DFT results

compound & case & method & remark & result \\
\hline
interstitial H near the interface of SiO2 on Si(001) & 1.2 Å into the Si from interface 1, bonded to 2 Si at charge +1, bonded to 1 Si at charge -1 & DFT-HSE06 & one site in one model; this method missed its lab check & effective correlation energy U (charge 0) -0.14 eV \\
substitutional Al on an Hf site near the amorphous HfO$_{2}$/amorphous Al$_{2}$O$_{3}$ interface & within a-HfO$_{2}$, 5.5 Å beyond interface 2, first shell of 6 O & TASK & one site in one model; involves a charge at which the stack's own anions bond to each other; the same calculation in HSE06 missed its lab check & effective correlation energy U (charge 0) -0.31 eV \\
O vacancy near the interface in ZrO$_{2}$/SiO$_{2}$/Si(001) & d = 3.7 Å on the amorphous ZrO$_{2}$ side of interface 3 (second SiO$_{2}$/ZrO$_{2}$ interface), coordinated by 3 Zr & DFT-HSE06 & one site in one model; a lower structure may be missing; this method missed its lab check & effective correlation energy U (charge +1) -0.04 eV \\
interstitial H near the SiO$_{2}$/GaN(1-100) interface & 5.3 Å from interface 1 on the GaN side, binds 1 N when charged +1 and 3 Ga when charged -1 & DFT-HSE06 & one site in one model; its depth differs with its charge; this method missed its lab check & effective correlation energy U (charge 0) -1.72 eV \\